Calculated properties

We ran HSE06 on orthorhombic ordered Mg0.25Hg0.25Zn0.5Te (No. 42) and found that its calculated Eg is 1.8 eV.
We ran r²SCAN on V substituting for Ta in TaPd5Al (P4/mmm) (1 in 4) and found that its density of states N(E) averaged over approximately EF ± 0.4 eV is 0.179 states/eV per atom, its spin polarization near the Fermi level is 27.38 %, its net spin magnetisation per cell is 1.933 μB and its maximum local spin moment is 1.895 μB.
We ran GAM on a Ga-on-Cu substitution (Ga_{Cu}) in stannite ZnCu2GeS4 (No. 121) (1/10 substitution) (remark: doubtful: it includes the strain energy of another functional's geometry) and found that its ΔE_sub is 1.3 eV.
When a 2D slab of triclinic CuS2C2O6F6 (No. 2) (1 ML) is calculated with r2SCAN+D3(BJ), the harmonic average of the effective mass of holes over crystal directions is 2.666 m₀ and the maximum local spin moment is 0.756 μB.
When a rhombohedral NiRuTa2Si2(11-20) slab (No. 160) (slab thickness = 6.1 Å) is calculated with SCAN+rVV10 (remark: doubtful: it includes the strain energy of another functional's geometry), the surface energy is 2.8 J m⁻².
When a Si-on-Se substitution (Si_{Se}) (6-fold site) in rhombohedral Sb2Se2Te (No. 160) (1/14 substitution) is calculated with HSE06+D3(BJ), the calculated largest spacing between adjacent energy levels near the Fermi level is 0.491 eV and the calculated energy of the lowest unoccupied state relative to the highest occupied state is 0.000 eV.
We ran PBEsol on the (11-20) surface of Sr2PtAl (R3m) (4.3 Å film) and found that its E_vac − EF is 2.7 eV.
When the (100) surface of MnAg3Se4 (I-42m) (14.6 Å film) is calculated with PBEsol, the E_vac − EF is 5.3 eV.
We ran LDA on Cu substituting for Co in UCo2Ge2 (I4/mmm) (1 in 10) and found that its density of states N(E) averaged over approximately EF ± 0.4 eV is 1.825 states/eV per atom, its spin polarization near the Fermi level is 49.61 %, its net spin magnetisation per cell is 12.15 μB and its maximum local spin moment is 1.478 μB.
We ran r²SCAN on a monoclinic NbZr5C6(010) slab (No. 12) (slab thickness = 14.7 Å) and found that its E_vac − EF is 3.0 eV.
When a hexagonal CuSrGe(11-20) slab (No. 194) (slab thickness = 6.2 Å) is calculated with LDA, the density of states N(E) averaged over approximately EF ± 0.2 eV is 0.680 states/eV per atom.
We ran optB88-vdW on a Cl-on-C substitution (Cl_{C}) (site 5 of 7) in rhombohedral Nb3TaTi3C7 (No. 160) (14.3% Cl substitution) and found that its density of states N(E) averaged over approximately EF ± 0.4 eV is 0.390 states/eV per atom.
When a neutral Mn-on-Fe antisite in Mn2FeTaO6 (R3) (40-atom cell, from the pure elements) is calculated with HSE06 (remark: doubtful: it includes the strain energy of another functional's geometry), the defect formation enthalpy ΔHf is 0.1 eV.
When a C-on-O substitution (C_{O}) in cubic NbO (No. 221) (1/12 substitution) is calculated with r²SCAN, the density of states N(E) averaged over approximately EF ± 0.4 eV is 0.288 states/eV per atom.
When monoclinic Ni5CoMnFe5 (No. 8) is calculated with PET-OMat-S (machine-learned potential), the shear sound speed (polycrystalline) is 2.992 km s⁻¹ and the Debye temperature ΘD from the average sound velocity is 440.8 K.
When a Te-on-Se substitution (Te_{Se}) in triclinic PbK2SSe (No. 2) (1/6 substitution) is calculated with HISS, the calculated largest spacing between adjacent energy levels near the Fermi level is 1.853 eV and the calculated energy of the lowest unoccupied state relative to the highest occupied state is 1.853 eV.
When a Zn-on-Al substitution (Zn_{Al}) (site 2 of 7) in tetragonal Al11Hf5 (No. 99) (1/22 substitution) is calculated with OFR2 (remark: doubtful: it includes the strain energy of another functional's geometry), the ΔE_sub is 0.1 eV.
When Zr2SSe3 (Pmn21) is calculated with rVV10, the electron effective mass is 0.59 m₀.
We ran SOGGA on an orthorhombic SnNiLaSi(001) slab (No. 63) (slab thickness = 6.5 Å) (remark: doubtful: it includes the strain energy of another functional's geometry) and found that its surface energy is 1.3 J m⁻².
When an Ag-on-Pd substitution (Ag_{Pd}) (next to 2 Cu, 2 In and 8 Pd) in tetragonal InCuPd6 (No. 123) (1/24 substitution) is calculated with PET-MAD-S 1.6 (machine-learned potential), the ΔE_sub is 0.2 eV.
When a B-on-N substitution (B_{N}) (site 1 of 2) in monoclinic Zr7C3N4 (No. 12) (1/12 substitution) is calculated with r²SCAN, the lattice constant a is 5.706 Å, the cell length b is 3.294 Å, the c lattice constant is 18.90 Å, the mean distance between the dopant and its 6 nearest neighbours is 2.362 Å and the volume change per atom is 0.926 %.
When a rhombohedral Nb2CSb(11-20) slab (No. 166) (slab thickness = 9.8 Å) is calculated with r²SCAN, the density of states N(E) averaged over approximately EF ± 0.2 eV is 0.619 states/eV per atom.
We ran HSE06 on the (10-11) surface of Cs2Sb2Al2O7 (P-3m1) (8.7 Å film) and found that its calculated Eg is 3.0 eV.
When an Al-on-Sn substitution (Al_{Sn}) (site 1 of 3) in orthorhombic ordered Sn0.375Ge0.625 (No. 25) (1/12 substitution) is calculated with HSE06, the density of states N(E) averaged over approximately EF ± 0.4 eV is 0.122 states/eV per atom.
When monoclinic Tl2CO3 (No. 12) is calculated with r2SCAN+rVV10, the volume is 17 Å³ per atom.
When tetragonal InPt2Sc (No. 123) is calculated with LDA, the density of states N(E) averaged over approximately EF ± 0.2 eV is 0.459 states/eV per atom and the Fermi-surface average of vF is 5.370 10⁵ m/s.
We ran r²SCAN on triclinic In3Te2S2 (No. 2) and found that its volume is 27 Å³ per atom.
When an orthorhombic VAgK2Se4(100) slab (No. 70) (slab thickness = 7.3 Å) is calculated with r²SCAN, the maximum local spin moment is 2.111 μB.
We ran HSE06+D3(BJ) on orthorhombic Ta7YSe4 (No. 38) (middle pair) and found that its density of states N(E) averaged over approximately EF ± 0.4 eV is 0.411 states/eV per atom.
When orthorhombic ordered Cs0.5Rb1.5CaH4 (No. 38) is calculated with WC (remark: doubtful: it includes the strain energy of another functional's geometry), the ΔE_mix vs. I4/mmm Cs2CaH4 and I4/mmm Rb2CaH4 is 2.213 meV/atom.
When monoclinic CuAgBaSeS (No. 12) is calculated with BEEF-vdW, the formation energy is -0.9 eV/atom.
When a tetragonal ZnBr2(110) slab (No. 122) (slab thickness = 8.2 Å) is calculated with SOGGA, the electron affinity is 3.8 eV.